Relaxed structures from a DFT study of these cases:
- an As vacancy with added O near the interface of Al2O3 on cation-terminated In0.5Ga0.5As(001)
- an As vacancy near the interface of Al2O3 on cation-terminated In0.5Ga0.5As(001)

They can include metastable forms and reference structures, such as a clean host or a free molecule. Learned potentials proposed many of the starting structures, and made any amorphous part.

A periodic cell (Al58As47Ga28H2In28O99, charge -1), relaxed in HSE06:
262
Lattice="11.849 0 0 0 11.7451 0 0.4268 0.5867 31.418" pbc="T T T"
In 6.499 5.647 0.03
In 0.492 0.123 0.069
Ga 9.082 3.15 0.083
O 7.845 10.585 0.128
Ga 2.659 3.33 0.249
In 11.418 6.611 0.275
In 6.132 0.066 0.466
Ga 2.91 9.181 0.833
Ga 8.956 9.277 0.838
As 4.378 4.757 1.532
As 7.634 1.831 1.654
As 10.243 4.726 1.661
As 1.666 1.695 1.836
As 1.529 7.498 1.824
As 7.509 7.482 1.754
As 10.536 10.794 1.868
As 4.413 10.644 2.007
In 11.879 3.243 3.134
In 5.916 3.284 3.089
Ga 9.01 0.387 3.219
Ga 3.083 6.111 3.192
Ga 8.87 6.096 3.249
In 5.983 8.983 3.296
In 0.063 9.141 3.317
Ga 2.994 0.366 3.401
As 1.657 4.675 4.639
As 7.611 10.575 4.624
As 4.444 1.826 4.722
As 10.289 1.866 4.715
As 7.496 4.66 4.697
As 4.311 7.618 4.734
As 10.278 7.605 4.676
As 1.656 10.575 4.795
In 6.013 0.276 6.145
In 11.91 6.163 6.135
Ga 8.932 9.111 6.137
In 11.863 0.343 6.171
Ga 3.011 3.253 6.161
Ga 8.897 3.26 6.193
In 5.944 6.162 6.179
Ga 2.996 9.105 6.237
As 1.633 1.8 7.624
As 7.555 1.77 7.649
As 4.351 4.706 7.65
As 10.285 4.729 7.627
As 7.536 7.673 7.608
As 4.388 10.588 7.634
As 10.273 10.593 7.615
As 1.603 7.642 7.66
Ga 2.997 0.317 9.081
Ga 8.924 0.307 9.117
In 5.955 3.244 9.122
In 11.871 3.251 9.11
Ga 2.977 6.166 9.11
Ga 8.904 6.209 9.079
In 5.952 9.116 9.127
In 11.853 9.142 9.114
As 4.37 1.75 10.563
As 10.29 1.778 10.584
As 1.603 4.723 10.579
As 7.534 4.761 10.564
As 4.343 7.628 10.562
As 10.252 7.665 10.559
As 7.539 10.599 10.576
As 1.586 10.65 10.554
Ga 2.983 3.212 11.998
Ga 8.924 3.294 12.017
In 11.851 6.215 12.042
Ga 2.934 9.121 11.955
Ga 8.878 9.119 12.047
In 5.992 0.339 12.084
In 11.874 0.349 12.13
In 5.928 6.192 12.096
As 4.312 10.556 13.391
As 7.57 1.884 13.506
As 4.307 4.656 13.483
As 10.276 4.746 13.516
As 7.539 7.652 13.55
As 1.536 7.764 13.472
As 10.242 10.577 13.505
As 1.624 1.871 13.573
Ga 2.733 6.058 14.779
Ga 8.981 0.417 14.938
In 5.873 9.152 14.927
Ga 2.988 11.996 14.88
In 5.897 3.246 15.039
In 12.004 3.524 15.072
Ga 8.969 6.211 15.055
In 11.655 9.017 15.074
O 1.392 5.15 15.715
As 4.362 7.406 16.275
As 1.566 10.548 16.298
As 7.401 10.82 16.3
As 4.477 1.5 16.371
As 10.484 1.743 16.506
As 7.635 4.574 16.493
As 10.346 7.44 16.691
Ga 8.716 9.101 17.403
Ga 2.874 8.854 17.53
Ga 3.151 2.972 17.749
In 6.37 6.455 17.744
In 2.015 5.385 17.928
In 0.483 0.438 18.025
Ga 8.888 2.866 18.023
O 1.596 7.508 18.153
In 6.111 0.4 18.313
O 7.303 8.187 18.333
O 1.7 2.029 18.643
O 7.886 1.509 18.938
O 4.538 3.231 19.036
O 3.267 9.821 18.968
H 9.569 3.793 19.069
O 8.8 10.103 19.081
O 3.545 5.926 19.529
O 4.39 0.664 19.627
Al 0.907 8.118 19.629
O 0.9 4.582 19.719
Al 7.295 9.282 19.734
Al 4.777 4.741 19.845
O 6.188 5.808 19.787
O 11.379 9.163 19.801
O 5.923 10.355 19.764
O 11.695 11.643 19.935
Al 1.256 2.899 20.098
Al 10.214 10.573 20.084
Al 4.167 10.719 20.109
Al 4.465 2.169 20.622
O 11.857 6.983 20.679
Al 8.083 1.447 20.756
O 11.554 2.456 20.821
O 2.264 8.22 20.825
O 6.351 2.154 20.958
Al 3.213 6.786 20.988
O 9.647 0.484 21.089
O 2.712 2.896 21.118
Al 0.556 5.449 21.186
O 7.275 8.19 21.181
Al 6.303 6.689 21.346
O 4.875 3.996 21.447
Al 10.96 8.366 21.443
O 8.639 3.071 21.518
O 9.594 9.603 21.477
Al 11.5 0.766 21.561
O 3.248 10.569 21.744
Al 10.373 3.241 21.931
Al 6.803 3.652 21.944
O 2.228 5.62 21.95
O 4.653 6.928 21.966
O 7.445 11.916 21.962
O 4.385 1.122 22.217
O 11.027 4.884 22.17
Al 2.183 9.214 22.316
O 1.308 0.898 22.369
Al 3.16 4.059 22.447
O 7.029 5.422 22.359
O 9.877 7.393 22.506
Al 8.484 8.574 22.528
O 0.375 9.075 22.511
Al 6.071 1.06 22.632
Al 9.065 11.462 22.79
Al 2.921 12.031 22.824
O 10.938 11.448 23.012
O 11.083 2.364 23.287
O 6.605 2.677 23.393
Al 10.355 5.99 23.432
O 2.899 8.083 23.538
O 1.674 3.74 23.603
O 4.211 4.769 23.709
O 8.587 9.963 23.704
Al 1.093 2.047 23.765
Al 3.84 6.562 23.788
Al 11.895 10.256 23.809
O 7.604 7.694 23.857
O 8.936 1.14 23.961
Al 7.389 5.974 24.027
O 1.876 10.355 24.007
O 9.037 5.171 24.24
O 2.845 1.274 24.35
O 11.793 6.348 24.414
O 6.261 12.19 24.405
Al 7.434 1.746 24.603
Al 1.231 5.099 24.71
O 5.273 6.816 24.766
Al 10.379 1.697 24.908
Al 2.45 8.972 25.005
Al 8.204 8.947 25.119
O 12.151 1.45 25.23
Al 5.098 4.716 25.247
O 6.865 4.821 25.25
O 2.659 5.956 25.236
O 11.082 9.579 25.22
O 6.393 9.559 25.429
O 9.507 7.592 25.56
Al 8.595 4.148 25.723
Al 11.439 7.779 25.669
O 10.29 3.37 25.806
Al 3.738 1.498 25.87
Al 5.427 8.17 25.899
Al 6.133 11.243 25.889
O 4.658 3.075 25.968
O 7.893 2.527 26.058
O 1.293 8.326 26.143
O 3.756 8.792 26.153
O 9.804 0.522 26.308
O 1.076 4.325 26.304
O 4.634 11.861 26.558
O 8.64 9.723 26.699
Al 10.336 10.523 26.684
Al 0.789 1.069 26.839
O 4.561 5.394 26.911
Al 2.653 5.138 27.003
O 11.182 6.602 27.042
O 2.44 1.52 27.119
Al 11.472 3.685 27.097
Al 9.418 6.679 27.057
O 6.614 7.493 27.087
O 12.143 11.197 27.058
O 6.997 12.077 27.241
O 8.764 5.072 27.256
Al 8.508 1.311 27.386
Al 2.632 8.137 27.535
Al 4.877 3.702 27.727
O 11.603 2.091 27.88
O 1.957 6.496 27.957
Al 7.674 8.862 28.032
Al 5.628 6.361 28.119
O 3.127 3.849 28.204
O 10.864 9.479 28.209
O 4.203 7.617 28.349
Al 12.152 6.241 28.437
Al 5.445 12.173 28.358
O 4.938 2.146 28.488
O 8.801 2.709 28.532
O 6.291 4.648 28.463
O 8.9 7.487 28.471
O 6.114 9.723 28.46
Al 0.405 10.438 28.609
Al 8.029 4.256 28.717
O 11.791 4.528 28.681
O 2.001 9.558 28.651
Al 3.107 1.996 28.753
O 9.26 12.104 28.865
O 3.744 11.939 29.141
Al 10.621 1.414 29.237
Al 5.214 8.586 29.412
Al 10.027 8.502 29.454
O 8.486 9.539 29.504
O 11.483 7.216 29.675
Al 3.057 10.503 29.735
O 11.796 11.787 29.719
O 6.165 7.118 29.757
Al 8.075 11.185 29.779
O 6.525 12.064 29.843
O 1.744 2.159 29.917
Al 0.655 3.559 30.018
O 8.314 4.777 30.441
O 10.903 2.705 30.558
O 4.19 9.395 30.564
H 4.135 3.269 30.701
O 1.494 4.67 31.073
O 10.445 8.798 31.189
O 2.156 10.798 31.215

A periodic cell (Al58As47Ga28H2In28O99, charge -1), relaxed in HSE06:
262
Lattice="11.849 0 0 0 11.7451 0 0.4268 0.5867 31.418" pbc="T T T"
In 6.487 5.636 0.025
In 0.472 0.125 0.055
Ga 9.075 3.146 0.083
O 7.85 10.585 0.111
Ga 2.642 3.318 0.247
In 11.414 6.6 0.269
In 6.133 0.055 0.462
Ga 2.898 9.175 0.828
Ga 8.949 9.268 0.83
As 4.38 4.728 1.545
As 7.641 1.81 1.666
As 10.248 4.709 1.667
As 1.663 1.674 1.839
As 1.534 7.478 1.828
As 7.513 7.464 1.76
As 10.537 10.77 1.875
As 4.421 10.617 2.009
In 5.925 3.258 3.108
Ga 9.017 0.357 3.239
In 11.88 3.218 3.153
Ga 3.091 6.084 3.21
Ga 8.877 6.074 3.261
In 5.988 8.958 3.313
In 0.067 9.116 3.329
Ga 3 0.337 3.405
As 4.458 1.784 4.74
As 10.305 1.824 4.744
As 1.672 4.634 4.666
As 7.515 4.626 4.718
As 10.295 7.569 4.698
As 7.623 10.536 4.655
As 4.332 7.58 4.764
As 1.673 10.539 4.812
In 6.023 0.234 6.18
In 11.885 0.298 6.206
Ga 3.027 3.196 6.197
Ga 8.912 3.218 6.224
In 0.085 6.131 6.165
In 5.97 6.121 6.214
Ga 8.95 9.065 6.172
Ga 3.011 9.065 6.268
As 1.669 1.723 7.682
As 7.571 1.724 7.689
As 4.371 4.657 7.679
As 10.325 4.673 7.655
As 1.627 7.601 7.705
As 7.574 7.613 7.661
As 4.408 10.536 7.682
As 10.307 10.532 7.655
Ga 8.957 0.252 9.144
In 11.914 3.2 9.149
Ga 8.966 6.145 9.128
Ga 3.016 0.223 9.177
In 5.957 3.188 9.167
Ga 3.004 6.11 9.153
In 5.971 9.053 9.17
In 11.885 9.095 9.186
As 4.363 1.713 10.637
As 10.348 1.704 10.611
As 1.64 4.672 10.637
As 7.58 4.686 10.587
As 4.37 7.557 10.621
As 10.339 7.563 10.641
As 7.583 10.528 10.601
As 1.625 10.535 10.694
Ga 8.983 3.22 12.028
In 6.01 0.266 12.084
Ga 2.958 3.159 12.113
In 6.003 6.139 12.114
Ga 2.946 8.934 12.128
Ga 8.942 9.042 12.058
In 11.94 0.34 12.22
In 11.95 6.134 12.19
As 4.317 10.512 13.411
As 7.664 1.751 13.487
As 4.46 4.544 13.515
As 10.333 10.459 13.516
As 10.306 4.647 13.572
As 7.578 7.621 13.578
As 1.55 1.944 13.751
As 1.723 7.442 13.785
In 5.922 9.15 14.924
Ga 2.991 11.995 14.858
Ga 9.011 11.994 14.921
In 6.058 3.127 15.019
Ga 8.99 6.138 15.047
In 11.787 8.937 15.094
Ga 3.29 5.792 15.249
In 11.775 3.526 15.476
As 4.546 1.448 16.328
As 1.622 10.556 16.311
As 7.415 10.77 16.313
As 4.546 7.511 16.437
As 10.39 1.528 16.543
As 7.685 4.537 16.521
O 2.689 4.666 16.677
As 10.352 7.421 16.682
Ga 3.21 3.032 17.523
Ga 8.763 9.121 17.464
In 0.804 5.536 17.559
Ga 2.862 8.835 17.571
In 6.491 6.442 17.813
In 0.534 0.471 18.021
Ga 8.898 2.793 18.005
O 1.459 7.611 18.103
In 6.105 0.388 18.303
O 1.659 2.277 18.411
O 7.413 8.174 18.419
O 7.85 1.503 18.934
O 4.41 3.341 18.93
H 9.659 3.7 19.017
O 3.201 9.855 18.995
O 8.796 10.185 19.095
O 3.526 6.045 19.476
O 4.355 0.705 19.596
O 0.813 4.699 19.595
Al 0.884 8.219 19.628
O 5.898 10.375 19.735
Al 4.682 4.833 19.774
O 6.186 5.8 19.807
Al 7.304 9.332 19.763
O 11.355 9.267 19.817
O 11.716 11.743 19.938
Al 1.23 3.02 19.958
Al 10.209 10.678 20.097
Al 4.139 10.758 20.103
Al 4.41 2.242 20.552
O 11.797 7.058 20.628
Al 8.057 1.496 20.741
O 11.567 2.544 20.754
O 2.222 8.271 20.831
O 6.314 2.211 20.905
Al 3.179 6.831 20.935
O 2.644 2.956 21.023
O 9.642 0.55 21.079
Al 0.516 5.523 21.117
O 7.23 8.237 21.205
Al 6.255 6.727 21.343
O 4.807 4.03 21.369
Al 10.922 8.436 21.435
O 8.616 3.127 21.471
O 9.547 9.679 21.481
Al 11.498 0.87 21.578
O 3.245 10.606 21.751
Al 10.358 3.297 21.866
Al 6.754 3.709 21.891
O 2.173 5.653 21.885
O 7.417 11.964 21.928
O 4.606 6.971 21.959
O 11.003 4.941 22.124
O 4.345 1.202 22.169
Al 2.16 9.255 22.325
O 1.308 0.941 22.356
Al 3.117 4.105 22.382
O 6.981 5.462 22.355
O 9.85 7.446 22.492
Al 8.451 8.616 22.537
O 0.346 9.114 22.507
Al 6.034 1.118 22.584
Al 9.047 11.489 22.766
Al 2.916 12.079 22.8
O 10.921 11.49 23.009
O 11.071 2.365 23.198
O 6.58 2.722 23.343
Al 10.334 6.033 23.408
O 2.871 8.111 23.537
O 1.657 3.774 23.569
Al 1.099 2.083 23.745
O 4.184 4.8 23.658
O 8.556 10.006 23.71
Al 3.832 6.599 23.752
Al 11.872 10.291 23.806
O 8.906 1.182 23.92
O 7.588 7.725 23.866
Al 7.36 6.006 24.02
O 1.85 10.378 24.007
O 9.015 5.208 24.215
O 2.836 1.302 24.334
O 6.223 0.491 24.366
O 11.775 6.377 24.392
Al 7.403 1.79 24.56
Al 1.218 5.13 24.685
O 5.261 6.835 24.746
Al 10.361 1.712 24.857
Al 2.428 8.997 25.004
Al 8.189 8.975 25.122
O 12.133 1.489 25.195
Al 5.067 4.743 25.211
O 6.842 4.838 25.23
O 2.652 5.973 25.217
O 11.062 9.6 25.21
O 6.373 9.588 25.422
O 9.495 7.615 25.556
Al 8.577 4.169 25.692
Al 11.423 7.801 25.66
O 10.276 3.388 25.757
Al 3.725 1.52 25.853
O 4.639 3.099 25.938
Al 5.413 8.191 25.887
Al 6.111 11.278 25.85
O 7.873 2.546 26.026
O 1.275 8.345 26.141
O 3.741 8.807 26.145
O 9.788 0.536 26.263
O 1.059 4.345 26.276
O 4.616 11.88 26.535
O 8.627 9.742 26.7
Al 10.321 10.542 26.673
Al 0.768 1.093 26.807
O 4.551 5.412 26.892
Al 2.64 5.153 26.98
O 11.172 6.61 27.026
Al 9.408 6.689 27.044
O 12.123 11.222 27.039
O 2.421 1.534 27.097
Al 11.451 3.704 27.064
O 6.603 7.51 27.074
O 8.759 5.077 27.235
O 6.978 12.095 27.211
Al 8.496 1.319 27.346
Al 2.623 8.152 27.528
Al 4.868 3.718 27.699
O 11.581 2.109 27.848
O 1.949 6.509 27.942
Al 7.669 8.87 28.031
Al 5.62 6.371 28.103
O 3.116 3.861 28.18
O 10.862 9.487 28.196
O 4.196 7.631 28.339
Al 5.439 12.188 28.342
O 6.288 4.655 28.438
Al 12.144 6.249 28.419
O 4.925 2.159 28.458
O 8.809 2.71 28.502
O 8.894 7.491 28.463
O 6.117 9.73 28.475
O 1.992 9.58 28.639
Al 0.395 10.46 28.59
Al 3.094 2.009 28.732
Al 8.025 4.255 28.698
O 11.783 4.536 28.659
O 9.249 12.102 28.823
O 3.74 11.951 29.128
Al 10.593 1.437 29.204
Al 10.028 8.506 29.443
Al 5.207 8.589 29.411
O 8.491 9.543 29.499
O 11.48 7.217 29.667
Al 3.051 10.516 29.728
O 11.776 11.806 29.701
O 6.151 7.114 29.753
Al 8.072 11.19 29.76
O 6.527 12.083 29.829
O 1.732 2.166 29.898
Al 0.643 3.565 29.999
O 8.305 4.761 30.43
O 10.889 2.712 30.539
O 4.178 9.4 30.557
H 4.12 3.273 30.69
O 1.48 4.665 31.068
O 10.441 8.789 31.184
O 2.151 10.805 31.212
